- IrCo3Si2 (Pmc2_1), neutral silicon antisite on the cobalt site (next to 4 Co, 4 Ir and 5 Si), 24-atom cell: PBEsol electronic density of states near the Fermi level (within about 0.4 eV) 0.709 states/eV per atom, spin polarisation in the vicinity of the Fermi level -14.98 %, total spin magnetic moment of the cell 3.884 μB, largest local magnetic moment (spin contribution) 0.963 μB
- Y5MoWS12 (C2): PBEsol (remark: doubtful: a missing or small moment may come from starting with too little spin, or none) electronic density of states near the Fermi level (within about 0.4 eV) 0.263 states/eV per atom, excess enthalpy over a mechanical mixture of C2/m Y5Mo2S12 and C2/m Y5W2S12 -2.213 meV per atom